DFT results

Within DFT (r2SCAN), the (101) surface of BaMg2Bi2 (I4/mmm) (4.4 Å film) is found to have an EA of 3.0 eV.
the (0 1 0) InAl<sub>3</sub>As<sub>3</sub>Sb surface (Cm) (4.2 Å slab) was studied in DFT (LDA), where its EA equals 3.8 eV.
The (100) surface of InGa3AlP5 (Imm2) (5.9 Å film) was studied in hybrid DFT (HSE06), where its EA equals 4.9 eV.
Neutral Te on the Ga site (next to 1 In, 1 Se and 2 Te) in a sheet of In<sub>6</sub>Ga<sub>2</sub>TeSe<sub>7</sub> (32-atom simulation cell) was studied in DFT (r2SCAN), where its EA equals 4.9 eV.
Within r2SCAN-L, a (10-11) film of SrO (about 15 Å thick, with S for the outermost O) is found to have an EA of 5.1 eV.
Within PBEsol+D3, the (11-20) RbLiGeF<sub>6</sub> surface (P312) (10.4 Å slab) is found to have an EA of 3.4 eV.
A (110) film of Ba2AuP (about 8 Å thick (on the ordered crystal's own axes), with Sb for the outermost P) was studied in PBEsol+D3, where its EA equals 3.0 eV.
The (001) surface of BiInO3 (Pnma) (5.6 Å film) was studied in r2SCAN+rVV10, where its EA equals 2.8 eV.
Within PBEsol+D3(BJ), the (0 1 0) barium zincate surface (Pna2<sub>1</sub>) (3.7 Å slab) is found to have an EA of 0.3 eV.
Within PBEsol+D3, a 2D sheet of arsenic triselenide (C2/m) (2-layer) is found to have an EA of 4.5 eV.
A (1 1 0) slab of KNa<sub>2</sub>Sb (potassium sodium antimonide) (Fm-3m) (10.9 Å slab) was studied in DFT (PBEsol), where its EA equals 2.7 eV. When KNa2Sb (Fm-3m) is measured, the electron affinity is 1 eV.
Within TASK, the (0 0 1) cerium niobate surface (I4<sub>1</sub>/a) (5.6 Å slab) is found to have an EA of 2.6 eV.
Within r2SCAN+rVV10, the (001) surface of MgCdO2 (Pmmn) (12.8 Å film) is found to have an EA of 4.2 eV.
A slab cut parallel to the (100) plane of strontium trisulfide (approximately 13 Å thick, with Se on the outermost S sites) was studied in BEEF-vdW, where its EA equals 4.3 eV.
Within DFT (PBEsol), the (010) surface of MgLa2ZrO6 (P21/c) (5.8 Å film) is found to have an EA of 2.0 eV.
Within hybrid DFT (HSE06), the (0 1 0) Lu<sub>2</sub>S<sub>2</sub>Te surface (Immm) (7.8 Å slab) is found to have an EA of 3.1 eV.